Calculated properties

In experiments on Mg0.5Zn0.5O (alloy), the band gap is 4.5 eV (film, metastable solid solution). DFT-HSE06 predicts that rhombohedral MgZnO2 (space group R-3m) has a calculated band gap of 4.48 eV. DFT-r2SCAN gives triclinic Rb4HfO4 (space group P-1) a calculated band gap of 3.21 eV. r2SCAN+rVV10 gives orthorhombic GdSeCl (space group Pmmn) a calculated band gap of 2.57 eV. DFT-HSE06 gives Mg3NF3 (space group Pm-3m) a calculated band gap of 5.41 eV.